Crystal	Symmetry	System	Method	Result
MgTiN2	R-3m	-	DFT-HSE06	calculated VBM–CBM gap 1.28 eV
MgV2O4	I41/a	temperature: 600	r²SCAN+U	relative weight of four-phonon processes in the scattering of heat-conducting phonons at 600 K (r2SCAN+U Boltzmann transport) 6.7 %; MFP above which phonons contribute half of κ_L at 600 K from the Boltzmann transport equation with r²SCAN+U 56.5 nm
(010)-oriented CsNbO2F2 surface	Pc	-	DFT-r2SCAN	specific surface energy 0.32 J m⁻²
LuZrHgTl5	P4/mmm	-	DFT-r2SCAN	E_f -0.09 eV per atom